Computed values

Crystal	Space group	System	Method	Remark	Result
O-site F in amorphous Ga-Zn mixed oxide ([Ga]:[Zn] = 2:1)	-	at an O position whose bonds measured 1.84 and 1.88 Å to Ga and 1.96 Å to Zn before the defect was introduced	DD-PBE0	a learned potential made the glass; not checked against measurements; one site in one model; includes a lasting rearrangement of the glass	reaction energy of filling the O vacancy (negative if favourable) (from ½F2, charge 0 when empty and +1 when filled, Fermi level at the conduction band minimum) -3.80 eV; reaction energy of filling the O vacancy (negative if favourable) (from ½F2, charge +2 when empty and +1 when filled, Fermi level at the conduction band minimum) -6.09 eV
cubic ordered Mg0.25Zn0.75Se	P-43m, cubic	N at an interstitial site, alloy with an ordered atomic arrangement	r2SCAN meta-GGA	the spin is unsure; a lower state may be missing	unpaired electrons (charge +1) 2; unpaired electrons (charge 0) 1; unpaired electrons (charge -1) 0.0; local moment on the N atom (charge +1, in its PAW sphere) 0.64 μB; local moment on the N atom (charge 0, in its PAW sphere) 0.51 μB
CpRh(C4H6) + CH3SH gas-phase protolysis to Rh(CH2CHCHCH2)(CH3S) + CpH	-	-	PBE0-D3(BJ)//ωB97X-D3(BJ)	the same calculation in ωB97M-V missed its lab check on transition metals' reaction enthalpies	reaction enthalpy at 298 K 121.0 kJ/mol
Si0.5Ge0.5(100)-2×1:H (one per dimer atom) after H→Cl exchange at 3.3 per nm²	-	recoil ejection of Cl from the surface, PKA: outermost Cl with 1 Cl–Si bond to the surface, E_PKA = 5.075 eV, direction: outward normal, cell: 1.22 nm², temperature: 0 K, one trajectory	r2SCAN molecular dynamics	-	greatest force pulling the Cl back 2.57 eV/Å; rise of the Cl at the greatest force 0.60 Å; angle of its flight from the normal (as the Cl comes clear) 20 degrees; kinetic energy of its lateral motion (as the Cl comes clear) 0.07 eV; kinetic energy of the slab (as the Cl comes clear) 0.39 eV; largest displacement in the slab (as the Cl comes clear) 0.28 Å
the reaction HCOOH* → HCO* + OH* on Rh(211) precovered with 1.7 hfac per nm²	-	1.78 nm² cell, hfac: hexafluoroacetylacetonate	RPBE//rev-vdW-DF2	the layer has a lower arrangement that the search missed; the search may have missed a lower arrangement of the layer; any barrier to entering the layer is left out	energy of the transition state relative to the gas-phase reactant 0.67 eV
ordered Hf0.5Zr0.5O2	Pc, monoclinic	H-W pair (H_i–W_Hf), polar orthorhombic phase, Hf and Zr in alternate (001) planes, charge +1, spin 1, about C1 symmetry, nucleus: Zr with 7 O at 2.03 to 2.27 Å, 3.37 Å from the atom with the most spin	HSE06 hybrid DFT	hardly checked against measurements for such a metal; the isotropic part lacks core polarization	axial ⁹¹Zr hyperfine coupling b (A∥ = a + 2b) -0.36 MHz
4H-SiC	P63mc	As on Si's site next to Mg on Si's site, 4H polytype, charge +1, spin 1, on the hexagonal site of Si and the quasi-cubic site of Si, about Cs symmetry, nucleus: Si with 4 C at 1.85 to 1.88 Å, 1.85 Å from the atom with the most spin, mean of 2 alike	HSE06 hybrid DFT	the isotropic part lacks core polarization	principal ²⁹Si hyperfine value (smallest in size) 13.6 MHz; principal ²⁹Si hyperfine value (middle in size) 14.5 MHz; principal ²⁹Si hyperfine value (largest in size) 15.1 MHz
WCl5/hydroxylated wz-ZnO(0001) with a bridging OH coverage of 5.6 nm⁻²	-	coverage 0.92 per nm², reacted: WOCl5 (with O from the surface, on Zn)	r2SCAN+rVV10	not checked against measurements; the slab has an unscreened polarization field; other products may be lower	reactive adsorption energy from the gas (negative if exothermic) -4.69 eV
vacancy-compensated Sc-doped Pca2₁ HfO2, Sc on 6.25% of cation sites and vacancies on 1.56% of O sites	-	film orientation (111), biaxial strain 0%, one Hf30Sc2O63 SQS, switching path: uniform, via Pbcm, oxygen through the cation planes	DFT-LDA	the same calculation in r2SCAN+rVV10 missed its lab check; real films switch at far lower fields	intrinsic coercive field from the path's steepest slope (forward) 19.8 MV/cm; intrinsic coercive field from the path's steepest slope (backward) 19.2 MV/cm
one Bi adatom at the triangular-microfaceted B step of the Ru(0001) surface	-	-	transition-state theory on r2SCAN+rVV10 with PBEsol's prefactor	this method missed its lab check on barriers; the program warned about an electronic state; the slab's magnetism may be an artefact; the prefactor is assumed, and may be tenfold off	rate per path of descending the step by exchange (25 °C) 6.9e-05 s⁻¹; rate per path of descending the step by exchange (100 °C) 0.13 s⁻¹; rate per path of descending the step by exchange (250 °C) 660 s⁻¹; rate per path of descending the step by exchange (400 °C) 76000 s⁻¹
m-zirconium oxide	-	As-on-O substitution, O site in a shell of 3 Zr, mean radius 2.09 Å, charge states +7 and +6 with net moments of 0 μB and 1 μB respectively	DD-r2SCAN	it has rearranged away from the named sites; one charge is never the lowest (negative U); an unsure charge correction; the host also self-traps holes; such values missed their lab check	vertical emission energy if radiative (hole capture at charge +6) 0.42 eV; vertical photoionization energy (hole release from charge +7) 4.90 eV
cubic RuAl (ruthenium monoaluminide)	Pm-3m, cubic	Zr diffusion by exchange with a vacancy, Al-site substitutional–vacancy pair, vacancy also on the Al site	PBEsol on r2SCAN geometries	the same calculation in r2SCAN missed its lab check; a structure wasn't relaxed in its final electronic state; an upper bound; the vacancy wasn't relaxed in its final electronic state	activation energy of diffusion at a fixed vacancy concentration 3.17 eV
elementary step Ru(PF3)2* → Ru(PF3)* + PF3* on Ru/Si-terminated RuSi(110) in the CsCl structure, precovered with 14.4 Si nm⁻²	-	0.97 nm² of surface per periodic cell	harmonic transition-state theory on rev-vdW-DF2	this method missed its lab check on clean surfaces' barriers; an adsorbed state may be short-lived; the barrier may be too high, as the path starts above the reactants' lowest state; the surface itself rearranges	log10 of the backward rate constant in s⁻¹ (300 °C, per site at unit coverages) 1.4
hexagonal La2O3	P-3m1	Ge on La's site next to interstitial O, charge +2, spin 1/2, about C1 symmetry, nucleus: O with 4 La at 2.35 to 2.41 Å and 1 O at 2.57 Å, 2.57 Å from the atom with the most spin	r2SCAN on HSE06 geometries	in a test radical the isotropic part was over 25% off the all-electron value	isotropic ¹⁷O hyperfine coupling a -10.5 MHz; axial ¹⁷O hyperfine coupling b (A∥ = a + 2b) -9.54 MHz
elementary step Mo((CH3)3CN)2Cl2* → Mo((CH3)3CN)2Cl* + Cl* on an O-precovered (11.4 nm⁻²) Mo(110) slab	-	1.75 nm² of surface per periodic cell	harmonic transition-state theory on optB88-vdW//rev-vdW-DF2	the same calculation in rev-vdW-DF2 missed its lab check on clean surfaces' barriers; the layer rearranges into a higher form than its reference, and a lower one may exist; it may split as it lands; the layer has a lower arrangement that the search missed; the barrier may be too high, as the path starts above the reactants' lowest state; may be too fast, as any rise to the separated fragments isn't counted	log10 of the forward rate constant in s⁻¹ (200 °C) 6.6; log10 of the forward rate constant in s⁻¹ (300 °C) 7.9; log10 of the forward rate constant in s⁻¹ (400 °C) 8.9
GaN (gallium(III) nitride)	-	N-Sc pair (N_i–Sc_Ga), charge -1, C1 symmetry, atom: the defect's N, with 1 N, 2 Ga and 1 Sc as neighbours	r2SCAN meta-GGA	the structure may be metastable in r2SCAN	on-site force constant (stiffest axis, with all other atoms held) 46.8 eV/Å²; on-site force constant (middle axis, with all other atoms held) 20.4 eV/Å²; on-site force constant (softest axis, with all other atoms held) 7.66 eV/Å²